Calculated properties

Compound & Space group & Case & Functional & Remark & Result \\
\hline
rutile MgF2 & P42/mnm & (001) surface, 10.7 Å film & r²SCAN & doubtful: it includes the strain energy of another functional's geometry & surface energy 1.2 J/m² \\
GaAl4P5 & I-4 & Si substituting for P (next to 4 Al), 1 in 15 & LDA & - & substitution energy 2.7 eV \\
CrN$_{3}$Ti$_{2}$ & I4/mmm, tetragonal & (110) surface plane, 4.2 Å thin film & LDA & doubtful: it includes the strain energy of another functional's geometry & surface energy 1.8 J/m² \\
iron diantimonide & Pnnm, orthorhombic & (001) surface plane, 6.2 Å thin film & PW91 & doubtful & density of states within about 0.2 eV of the Fermi level 0.924 states/eV per atom \\
W2Mo & Fmmm & (010) surface, 4.5 Å film & PBE & - & mean distance to the nearest neighbour 2.598 Å; distance between the film's outermost nuclei 2.063 Å; shortest distance between two atoms 2.586 Å \\
AlHfN$_{3}$Zr & C2, monoclinic & - & PBEsol & - & density of states within about 0.4 eV of the Fermi level 0.245 states/eV per atom \\
thorium digermanide & Cmmm, orthorhombic & - & SevenNet-l3i5 (machine-learned potential) & - & volume 24 Å³ per atom \\
ordered Sc$_{0.75}$In$_{0.25}$N & Pmmm, orthorhombic & N-site O (ON) (site 3 of 5), site fraction 1/16 & SCAN & doubtful: it includes the strain energy of another functional's geometry & substitution energy -2.8 eV \\